Al2Cu3PdHf2 (space group P3m1, #156) by r2SCAN => ε″ (interband, 3 eV) 15, ε″ (interband, 5 eV) 9.9
Rh5FeNb2 (space group Pbam, #55) by r2SCAN => NN Fe–Rh separation 2.67 Å, NN Nb–Rh separation 2.69 Å
K3NS2O6·H2O (space group P-1, #2) by r2SCAN => K/μ 2.10, longitudinal wave speed cL 4.28 km s⁻¹, shear-wave speed cs 2.31 km s⁻¹, vm 2.58 km s⁻¹, Debye characteristic temperature 319 K, minimum lattice thermal conductivity κ_min 0.86 W/(m·K)
KH2PO4 (space group Cc, #9) by r2SCAN => electron occupation of the 3p subshell per potassium atom 6.0, centre of gravity of the occupied K 3p states with respect to the top of the valence band -10.75 eV, electron occupation of the 1s subshell per hydrogen atom 0.4, centre of gravity of the occupied H 1s states with respect to the top of the valence band -7.33 eV, electron occupation of the 3p subshell per phosphorus atom 1.1, centre of gravity of the occupied P 3p states with respect to the top of the valence band -4.89 eV
RbUO11N3 (space group R-3c, #167) by r2SCAN => mean net atomic charge of Rb from Bader analysis 0.92 e, mean net atomic charge of U from Bader analysis 3.05 e, mean net atomic charge of N from Bader analysis 0.89 e, mean net atomic charge of O from Bader analysis -0.60 e
CuPd2O5 (space group C2/c) by r2SCAN => elastic constant C11 319 GPa, elastic constant C12 166 GPa, elastic constant C13 126 GPa, elastic constant C22 327 GPa, elastic constant C23 124 GPa, elastic constant C33 265 GPa
Gd3ReO8 (space group P21/c) by r2SCAN => mean net atomic charge of Gd from Bader analysis 2.19 e, mean net atomic charge of Re from Bader analysis 3.11 e, mean net atomic charge of O from Bader analysis -1.21 e
SnRu5Ta4 (space group P4/mmm, #123) by r2SCAN => DOS at EF with SOC 0.79 per eV per atom
RuRbCs2F6 (space group Fm-3m, #225) by r2SCAN => NN Ru–F separation 2.00 Å, NN Rb–F separation 2.64 Å, NN Cs–F separation 3.30 Å
AlAuY (space group P-62m, #189) by r2SCAN => elastic constant C11 153 GPa, elastic constant C12 60.9 GPa, elastic constant C13 86.8 GPa, elastic constant C33 137 GPa, elastic constant C44 67.1 GPa
Y2ScGa6 (space group P6/mmm) by r2SCAN => L* value 75, CIE 1976 a* coordinate 0.00, CIELAB b* 2, chroma (C*ab) 2
In6Ir (space group P4/mmm, #123) by r2SCAN => bare Drude plasma energy 6.09 eV, minimum unscreened ħω_p over polarizations 5.30 eV, lowest plasmon energy 12.04 eV, localized surface plasmon resonance quality factor −ε1/ε2 at 633 nm 0.92, total solar absorptance of an opaque surface 23 %, luminous transmittance of a 10 nm thick film 17 %
CoMnCaAs2 (space group Cm, #8) by r2SCAN => maximum local spin magnetic moment μ_spin within a sphere 3.63 Bohr magnetons
IrNi2Sb6 (space group P-31m, #162) by r2SCAN => real part of the dielectric function at 633 nm 20, imaginary dielectric function ε2(633 nm) 45
FeMnTi (space group Imma, #74) by r2SCAN => σ_abs/V for a small spherical nanoparticle in water at λ = 400–700 nm 13 μm²/μm³, σ_abs/V for a small spherical nanoparticle in water at λ = 700–1350 nm 3.8 μm²/μm³
UPtRbS3 (space group Cmcm, #63) by HSE06 => theoretical energy gap 0.38 eV
AlW5 (space group Cmmm, #65) by r2SCAN => electron occupation of the 5d subshell per tungsten atom 5.0, W 5d-band center vs. EF (occupied states) -2.80 eV, electron occupation of the 3p subshell per aluminum atom 2.4, Al 3p-band center vs. EF (occupied states) -3.61 eV
Zr2Hf2C3 (space group C2/m, #12) by r2SCAN => ε″ (interband, 3 eV) 11, ε″ (interband, 5 eV) 8.7
ZnIrCoFe (space group F-43m, #216) by r2SCAN => Fe 3d projected DOS at the Fermi level (states/eV per Fe atom) 0.20, Co 3d projected DOS at the Fermi level (states/eV per Co atom) 1.32, Ir 5d projected DOS at the Fermi level (states/eV per Ir atom) 0.51, Zn 3d projected DOS at the Fermi level (states/eV per Zn atom) 0.032
Al2SiSe (space group I-42d, #122) by r2SCAN => electronic band gap at the r2SCAN level without SOC 1.46 eV
Ru3LiO8 (space group P21/c, #14) by r2SCAN => maximum local spin magnetic moment μ_spin within a sphere 1.18 Bohr magnetons, energy of the most stable non-altermagnetic spin configuration with respect to the most stable altermagnetic one -80 meV per magnetic atom
IrCoKS3 (space group P21/m, #11) by HSE06 => theoretical energy gap 2.15 eV
Pb3O4 (space group Pbam) by HSE06 => theoretical energy gap 1.87 eV [lab value: Pb3O4 (red lead, P42/mbc): band gap 2.14 eV]
CrMnSe4 (space group P2/m, #10) by r2SCAN+rVV10 => mean net atomic charge of Mn from Bader analysis 1.12 e, mean net atomic charge of Cr from Bader analysis 1.21 e, mean net atomic charge of Se from Bader analysis -0.58 e